Crystal & Symmetry & Method & Net moment [μB/atom] \\
\hline
Ru$_{5}$B$_{2}$ & C2/c & DFT-r2SCAN & 0.00 \\